With LDA on r²SCAN+rVV10 geometries, we obtain for a slab model of the monoclinic ZrO₂ (111) surface (P21/c, free-standing, 6 cation layers) (clean, 1 Ti-for-Zr substitution per surface cell of 49 Å², dopants in the second cation layer) (remark: not checked against measurements) a dopant solution energy (rutile TiO₂ consumed, monoclinic ZrO₂ formed) of 0.178 eV per Ti and a change in vacuum-level discontinuity on dopant incorporation (surface near the dopants minus remote surface) of 0.12 eV.
Calculations on a freestanding Hf₀.₅Zr₀.₅O₂ membrane with (010) faces and 6 cation layers, derived from the polar oIII polymorph (Pca2_1) (polar axis c, Hf and Zr in alternate planes, 2×1 cell, bare, doped with 1 Ti for Hf per 53 Å² cell, dopants in the second cation layer) with one-shot HSE06 on r²SCAN+rVV10 orbitals and geometries (remark: not checked against measurements) yield a dopant solution energy (rutile TiO₂ consumed, monoclinic HfO₂ formed) of -0.323 eV per Ti.